First-principles data

Compound & Space group & System & Functional & Remark & Result \\
\hline
Cu3AlSe4 & I-42m & (101) surface, ending in Cu over Se, Cu, Se and Al and, on the other side, ending in Se over Cu, Se and Al & r²SCAN & - & mean surface energy 0.55 J/m²; mean tensile surface stress averaged over directions 0.4 N/m \\
MnFeAl12 & Amm2 & (010) surface, ending in 4 Al over MnFeAl4 & r²SCAN & - & surface energy 1.28 J/m2 \\
zincblende Ge0.5Si0.5 & - & tungsten interstitial defect (W_i) & r²SCAN with HSE06 band edges & - & transition level above valence band (+1/0) 0.37 eV; transition level below conduction band (+1/0) 0.73 eV \\
O9V2Zn4 & #4 & lithium substitutional on zinc (Li_Zn), under growth conditions most conducive to the defect, on the 2a site at (0.26, 0.38, 0.74) & r²SCAN with HSE06 band edges & - & formation energy with Fermi level in mid gap 0.78 eV \\
brookite (titanium dioxide) & - & missing oxygen atom (VO), 8c position, (x, y, z) = (0.18, 0.51, 0.35), growth chemical potentials minimizing the defect's E_form & r²SCAN with HSE06 band edges & further charges may be stable & formation energy with Fermi level in mid gap -1.77 eV \\
ordered Hf0.5Zr0.5O2 & #4 & arsenic substitutional on oxygen (AsO), site at 0.43 0.14 0.37, multiplicity 2, Wyckoff letter a & HSE & further charges may be stable & zero phonon line (hole capture at charge -1) 3.32 eV; relaxation energy (hole capture at charge -1) 0.83 eV; mean phonon energy (hole capture at charge -1) 59 meV; lower bound on the Huang Rhys factor (hole capture at charge -1) 14.1; classical barrier to nonradiative capture (hole capture at charge -1) 1.86 eV; emission peak if radiative (hole capture at charge -1) 2.49 eV \\
Ge2N6Sr5 & #15 & nitrogen self-interstitial (N_i) & r²SCAN with HSE06 band edges & further charges may be stable & unpaired electrons (charge +3) 0.00; unpaired electrons (charge +2) 1; unpaired electrons (charge +1) 2; unpaired electrons (charge 0) 1; unpaired electrons (charge -1) 0.00 \\
ilmenite-type zinc metatitanate & - & hydrogen interstitial defect (H_i), at the chemical potential limit most favorable to the defect & r²SCAN with HSE06 band edges & further charges may be stable & formation energy with Fermi level in mid gap 0.44 eV \\